Calculated properties

formula; space group; theory; remark; mixing energy relative to LiBeP and AgBeP in the P4/nmm structure [meV per atom]
AgBe2LiP2; No. 99; optB88-vdW; doubtful: it includes the strain energy of another functional's geometry; -2.860